Simulation summary

PbLaAgSeTe₂ (Cmcm, orthorhombic) was studied in PET-OMat-S (machine-learned potential), where its formation energy equals -0.9 eV/atom. ordered LaAl₀.₅Ga₀.₅O₃ (R-3, rhombohedral) was studied in PET-OMat-S (machine-learned potential) (remark: doubtful: the cell is unstable against strain in DFT), where its c44 equals 90.61 GPa, its Poisson's ratio (Voigt–Reuss–Hill average) equals 0.265, its polycrystalline longitudinal sound velocity equals 6.670 km s⁻¹, its v_t (polycrystal) equals 3.774 km s⁻¹ and its Debye temperature derived from elastic moduli equals 551.1 K. Within HSE06, Ga₃SeS (P2/m, monoclinic) is found to have a lowest optical phonon frequency at Γ (imaginary shown as negative) of 43.29 cm-1. β-elemental tin (I4₁/amd, tetragonal) (uniaxially strained by -1% along [001]) was studied in GFN1-xTB (tight binding), where its E_strained − E_unstrained equals 2.440 meV per atom and its uniaxial stress (+ tensile, − compressive) equals -3.079 GPa. Within LDA, CrSnS₂ (R-3m, rhombohedral) (remark: not the ground state) is found to have a DOS within ~0.2 eV of E_F of 0.492 states/eV per atom, a Fermi-surface average of v_F of 4.157 10⁵ m/s, an electron spin polarization in an energy window around E_F of 71.15 % and a maximum local spin moment of 2.755 Bohr magnetons. double perovskite Sr2AlTaO6 (Fm-3m) was studied in SevenNet-0+D3(BJ) (machine-learned potential), where its formation energy equals -3.2 eV/atom. Within vdW-DF-cx, AlInN2 (P-4m2) is found to have a mean atomic volume of 13 A^3/atom. Within r2SCAN, Cs₂RbPF₆ (Fm-3m, cubic) (using the Cs₂RbAsF₆ cell parameters) is found to have a mean NN distance of 2.340 Å and a ⟨d_NN⟩ (P site, 6-fold coordination) of 1.996 Å. LaSiAl₃ (I4mm, tetragonal) (using the LaGaAl₃ cell parameters) was studied in r2SCAN, where its c-axis resistivity–mean free path product equals 12.62 10⁻¹⁶ Ω m². GeSi5C6 (C222) was studied in PET-OMAD-S (machine-learned potential) (remark: without LO-TO splitting), where its top zone-centre optical mode equals 860 cm-1. Mg₂Pd₃Sb (P-3m1, trigonal) was studied in PBEsol+SOC, where its mean atomic volume equals 16 A^3/atom. BeCdZn₂Se₄ (R3m, rhombohedral) was studied in r2SCAN, where its conduction-band effective mass equals 0.14 m₀.